Formula & Symmetry & Case & Theory & Result \\
\hline
Rb2Ni3NpS6 & Fmmm & 237Np Mössbauer spectrum & r²SCAN & isomer shift (IS) at the Np site relative to NpAl2 -3 mm/s \\
monoclinic Cs2YNpSe4 & P2/m, #10 & 237Np Mössbauer spectrum & r²SCAN+rVV10 & isomer shift (IS) at the Np site relative to NpAl2 24 mm/s \\
CaGaNpCl6 & P-31c & 237Np Mössbauer spectrum & r²SCAN & isomer shift (IS) at the Np site relative to NpAl2 30 mm/s \\
trigonal LaNiNpO6 & P-31c, #163 & 237Np Mössbauer spectrum & r²SCAN & isomer shift (IS) at the Np site relative to NpAl2 -82 mm/s \\
triclinic K2NpPuBr8 & P-1, #2 & 237Np Mössbauer spectrum & r²SCAN & isomer shift (IS) at the Np site relative to NpAl2 30 mm/s \\
Rb4CaNp3O12 & Im-3m & 237Np Mössbauer spectrum & r²SCAN & isomer shift (IS) at the Np site relative to NpAl2 -59 mm/s \\
Na2Ca2NpO6 & C2/m & 237Np Mössbauer spectrum & r²SCAN & isomer shift (IS) at the Np site relative to NpAl2 -61 mm/s \\
Rb3La3NpS8 & R-3m & 237Np Mössbauer spectrum & r²SCAN+rVV10 & isomer shift (IS) at the Np site relative to NpAl2 -4 mm/s \\
rhombohedral Rb2NpIr3O12 & R-3m, #166 & 237Np Mössbauer spectrum & r²SCAN & isomer shift (IS) at the Np site relative to NpAl2 -59 mm/s \\
NpIr3B2 & P6/mmm & 237Np Mössbauer spectrum & r²SCAN & isomer shift (IS) at the Np site relative to NpAl2 6 mm/s \\
Cs4NpS4 & I-42m & 237Np Mössbauer spectrum & r²SCAN+rVV10 & isomer shift (IS) at the Np site relative to NpAl2 -19 mm/s \\
cubic NpVF6 & Fm-3m, #225 & 237Np Mössbauer spectrum & r²SCAN & isomer shift (IS) at the Np site relative to NpAl2 2 mm/s; quadrupole coupling eQV_zz at the Np site 0.00 mm/s \\